Calculated properties

At the HSE06 level, an Au atom occupying a Mg lattice site (AuMg) in tetragonal MgC₂ (space group P4₂/mnm, tetragonal) (1 out of 16) shows a substitution energy of 3.72 eV.